First-principles data

In experiments on TlYSe2 (monoclinic), the density is 6.34 g/cm³ (X-ray).
Q: What does r2SCAN+rVV10 give for TlYSe$_{2}$ in P6$_{3}$/mmc, no. 194?
A: The density is 6.56 g/cm³ and the cohesive energy is 4.63 eV/atom.

Task: estimate the DFT (PBE) result for Sc2ZrO4S in P63/mmc.
Answer: density 4.49 g/cm³, energy above competing phases 34 meV/atom and cohesive energy 6.89 eV/atom

Task: estimate the DFT (PBE) result for Lu$_{2}$NiCd in Fm-3m, no. 225.
Answer: density 10.11 g/cm³, energy above competing phases 111 meV/atom, cohesive energy 3.74 eV/atom and states at Fermi level 0.62 per eV per atom

Task: estimate the r2SCAN meta-GGA result for LiMoO$_{2}$ in C2/m, no. 12.
Answer: density 6.14 g/cm³, energy above competing phases 21 meV/atom, cohesive energy 5.31 eV/atom and states at Fermi level 0.11 per eV per atom

Q: What does r2SCAN meta-GGA give for G-phase Nb$_{6}$Fe$_{16}$Si$_{7}$?
A: The density is 7.43 g/cm³, the energy above competing phases is 76 meV/atom, the cohesive energy is 5.34 eV/atom and the states at Fermi level is 0.60 per eV per atom.

Experiment gives B2O3 (amorphous) a density of 1.844 g/cm³ (291 to 298 K). Experiment gives B2O3 (hexagonal, P3121) a cohesive energy of 6.4718 eV per atom (0 K).
Task: estimate the r2SCAN+rVV10 result for diboron trioxide in P6$_{3}$/m, no. 176.
Answer: density 2.10 g/cm³ and cohesive energy 6.76 eV/atom

Task: estimate the r2SCAN meta-GGA result for cubic perovskite caesium calcium hydride.
Answer: density 3.00 g/cm³, energy above competing phases 6 meV/atom and cohesive energy 2.46 eV/atom

Task: estimate the r2SCAN+U result for AgCrF$_{5}$ in C2/c, no. 15.
Answer: density 4.59 g/cm³ and energy above competing phases 14 meV/atom

Q: What does DFT (PBE) give for LaRuGe in P4/nmm, no. 129?
A: The density is 7.74 g/cm³, the energy above competing phases is -28 meV/atom, the cohesive energy is 5.58 eV/atom and the states at Fermi level is 0.84 per eV per atom.

Q: What does r2SCAN meta-GGA give for SmPdTl in P-62m, no. 189?
A: The density is 11.13 g/cm³, the energy above competing phases is -36 meV/atom and the states at Fermi level is 0.72 per eV per atom.

Task: estimate the r2SCAN meta-GGA result for Mg$_{2}$Rh$_{4}$Sn$_{3}$ in R-3m, no. 166.
Answer: density 8.78 g/cm³, cohesive energy 4.50 eV/atom and states at Fermi level 0.23 per eV per atom

Q: What does r2SCAN meta-GGA give for ZrTiAl2 in P4/mmm?
A: The density is 4.51 g/cm³, the energy above competing phases is 30 meV/atom, the cohesive energy is 4.85 eV/atom and the states at Fermi level is 0.48 per eV per atom.

In experiments on Se (P3221), the density is 4.79 g/cm³ (α, blue, hexagonal, 293 K) and the cohesive energy is 233 kJ/mol, or 2.41 eV per atom (enthalpy of atomization at 298 K).
Task: estimate the DFT (PBE) result for trigonal elemental selenium.
Answer: density 4.39 g/cm³, energy above competing phases 7 meV/atom and cohesive energy 2.62 eV/atom

Q: What does r2SCAN+D4 give for Lu(OH)$_{2}$Br in P2$_{1}$/m, no. 11?
A: The density is 6.54 g/cm³ and the energy above competing phases is -28 meV/atom.

In experiments on Sn (A5, I41/amd), the density is 7.3 g/cm³ (298 K). In experiments on Sn (I41/amd), the cohesive energy is 301.7 kJ/mol.
Task: estimate the r2SCAN meta-GGA result for simple cubic elemental tin.
Answer: density 6.91 g/cm³, cohesive energy 3.12 eV/atom and states at Fermi level 0.545 per eV per atom

Q: What does optB86b-vdW give for PbSnF$_{8}$ in Cmmm, no. 65?
A: The density is 5.58 g/cm³ and the energy above competing phases is 12 meV/atom.